First-principles data

- gallium tin oxide (Ga2SnO4) (space group Ama2): r2SCAN meta-GGA relative change in cell parameter a (%) for a relative volume change of 1% 0.31, percentage b-axis strain at 1% volumetric strain 0.46, percent expansion of the c axis for 1% volume expansion 0.23
- FeSi4P4 (space group P1): r2SCAN meta-GGA powder SHG coefficient 26.5 pm/V, maximum second-order NLO coefficient d for co-polarized fundamental and SH waves 48.4 pm/V, Miller's ratio 0.010 pm/V
- bismuth aluminum sulfide (BiAlS2) (space group C2/c): r2SCAN meta-GGA (remark: without LO-TO splitting) highest-frequency Γ mode without LO–TO splitting 416 cm⁻¹
- CaCrTeO6 (space group P-31c): r2SCAN meta-GGA average on-site IFC (Ca) 101 N/m, average on-site IFC (Cr) 450 N/m, average on-site IFC (Te) 723 N/m, average on-site IFC (O) 238 N/m
- barium lutetium oxide (Ba2Lu2O5) (space group Ima2), hole transport: r²SCAN+SOC S (900 K, doping 1e+18 cm⁻³) 733 uV/K, S (900 K, doping 1e+19 cm⁻³) 535 uV/K, S (900 K, doping 1e+20 cm⁻³) 339 uV/K, S (900 K, doping 1e+21 cm⁻³) 159 uV/K
- inverse spinel NiGa2O4 (space group P4122): r²SCAN+U rate of change of the top mode's frequency with pressure 5.1 cm-1/GPa, Grüneisen constant of the highest-frequency vibration 1.49, minimum mode Grüneisen parameter for frequencies at or above 50 cm-1 0.1, bulk modulus B 213 GPa
- GeSbP (space group Pm): r²SCAN+rVV10 and r²SCAN stiffness matrix element C46 -1.1 GPa
- barium scandium gallium selenide (Ba2ScGaSe5) (space group Cmc21), at 300 K: r²SCAN+rVV10 3rd-order/2nd-order force ratio in percent for thermal displacements with classical statistics 20, percentage contribution of four-phonon processes to the scattering of heat-carrying phonons 7, percentage contribution of tunneling to thermal conductivity 7
- wurtzite-stannite Cu2CdGeSe4, at 300 K: r2SCAN meta-GGA frequency at which the normalised accumulated lattice thermal conductivity reaches 50% 27 cm⁻¹, frequency at which the normalised accumulated lattice thermal conductivity reaches 90% 65 cm⁻¹
- Mg-Ni-Al compound Mg2Ni3Al (space group R-3m): r2SCAN meta-GGA plasma energy ħω_p 4.0 eV, square root of the mean-square Fermi velocity 0.49 ×10⁶ m/s, N(EF) for both spins 0.33 per eV per atom, Eliashberg coupling constant λ 0.13, transport electron-phonon coupling constant 0.13, energy below which phonons contribute 50% of the transport coupling constant λtr 22 meV
- rocksalt YBi, hole transport: r²SCAN+SOC (remark: The undoped crystal's own electrons and holes change the coefficient by 10 μV/K or more up to 10²¹ per cm³ at 300 K, up to 10²¹ at 600 K and up to 10²¹ at 900 K, and the second set's often at heavier doping and lower temperature too. Those values, of which some even have their sign reversed, hang on the overlap, and on giving electrons and holes the same relaxation time. r2SCAN can close a real gap. HSE06 gives these bands no gap) S (600 K, doping 1e+18 cm⁻³) -13 uV/K, S (600 K, doping 1e+19 cm⁻³) -13 uV/K, S (600 K, doping 1e+20 cm⁻³) -12 uV/K, S (600 K, doping 1e+21 cm⁻³) -1 uV/K
- Hf2(CN2)N2 (space group P-3m1), hole transport: r²SCAN+SOC S (300 K, doping 1e+18 cm⁻³) 636 uV/K, S (300 K, doping 1e+19 cm⁻³) 437 uV/K, S (300 K, doping 1e+20 cm⁻³) 240 uV/K, S (300 K, doping 1e+21 cm⁻³) 67 uV/K
- SiSF2 (space group Pnna): HSE06 hybrid DFT electronic contribution to the dielectric constant 2.49, refractive index (RI) 1.58, birefringence magnitude 0.163, below-bandgap Fresnel reflectance 0.050, electronic polarisability 5.81 Å³ per formula unit
- SrZrWO6 (space group P-31c): r2SCAN meta-GGA highest phonon frequency ω_max 798 cm⁻¹, centroid of the phonon DOS 354 cm⁻¹, first-moment Debye temperature 679 K, maximum phonon gap 58 cm⁻¹, vibrational zero-point energy 65.9 meV atom⁻¹, cV(298 K) 0.372 J/(g K)
- CuSe2O5 (space group C2/c): r²SCAN+rVV10 and HSE06 frequency of the highest polar LO mode 892 cm⁻¹
- PbSb2O6-type CaSb2O6 (space group P-31m), at 300 K: r2SCAN meta-GGA median group speed of heat-carrying modes in the direction of best heat conduction 2.5 km/s, τ_median of heat carriers along the axis of largest κ 14 ps
- BaHfSi3O9 (space group P-6c2): r2SCAN meta-GGA 298 K rms displacement ⟨u_c²⟩^(1/2) of barium atoms 0.133 angstrom, rms vibrational amplitude of barium in a direction perpendicular to c at 298 K 0.096 angstrom, 298 K rms displacement ⟨u_c²⟩^(1/2) of hafnium atoms 0.062 angstrom, rms vibrational amplitude of hafnium in a direction perpendicular to c at 298 K 0.070 angstrom, 298 K rms displacement ⟨u_c²⟩^(1/2) of silicon atoms 0.071 angstrom, rms vibrational amplitude of silicon in a direction perpendicular to c at 298 K 0.066 angstrom
- lanthanum arsenide (LaAs2) (space group P21/c), electron transport: r²SCAN+SOC (remark: The undoped crystal's own electrons and holes change the coefficient by 10 μV/K or more up to 10¹⁸ per cm³ at 300 K, up to 10¹⁹ at 600 K and up to 10²⁰ at 900 K, and the second set's often at heavier doping and lower temperature too. Those values hang on the gap, and on giving electrons and holes the same relaxation time. r2SCAN usually makes a gap too narrow. HSE06 gives these bands a gap of 0.37 eV) maximum S²σ/τ at 300 K 7.2 ×10¹⁰ W/(m K² s), maximum S²σ/τ at 600 K 18 ×10¹⁰ W/(m K² s), maximum S²σ/τ at 900 K 30 ×10¹⁰ W/(m K² s)
- PtSc6O12 (space group R-3), at 300 K: r2SCAN meta-GGA 3rd-order/2nd-order force ratio in percent for thermal displacements with classical statistics 15, percentage contribution of four-phonon processes to the scattering of heat-carrying phonons 24, percentage contribution of tunneling to thermal conductivity 18
- stannite Cu2HgSnS4, hole transport: r²SCAN+SOC (remark: The undoped crystal's own electrons and holes change the coefficient by 10 μV/K or more up to 10¹⁹ per cm³ at 300 K, up to 10²⁰ at 600 K and up to 10²⁰ at 900 K, and the second set's often at heavier doping and lower temperature too. Those values, of which some even have their sign reversed, hang on the gap, and on giving electrons and holes the same relaxation time. r2SCAN usually makes a gap too narrow. HSE06 gives these bands a gap of 0.70 eV) maximum S²σ/τ at 300 K 14 ×10¹⁰ W/(m K² s), maximum S²σ/τ at 600 K 40 ×10¹⁰ W/(m K² s), maximum S²σ/τ at 900 K 64 ×10¹⁰ W/(m K² s)
- Li8CoO6 (space group P63cm): r²SCAN+U energy above the hull (EAH) 26 meV atom⁻¹, density 2.51 g/cm³
- ZnInGaSe2S2 (space group P1), electrons: HSE06+SOC maximum S²σ/τ at 300 K 1.8 ×10¹⁰ W/(m K² s), maximum S²σ/τ at 600 K 5.0 ×10¹⁰ W/(m K² s), maximum S²σ/τ at 900 K 8.9 ×10¹⁰ W/(m K² s)
- Sr3CaMn2O5S2 (space group I-4m2), at 300 K: r2SCAN meta-GGA frequency at 50% cumulative lattice thermal conductivity for 100 nm grains 95 cm⁻¹, frequency at 90% cumulative lattice thermal conductivity for 100 nm grains 302 cm⁻¹
- Cs2Sr2(CO3)3 (space group I213): r2SCAN meta-GGA wavenumber ν̃ of the most intense IR line 1422 cm⁻¹, maximum IR mode intensity 5793 km/mol, total intensity of the IR-active modes 9563 km/mol, frequency of the highest polar LO mode 1496 cm⁻¹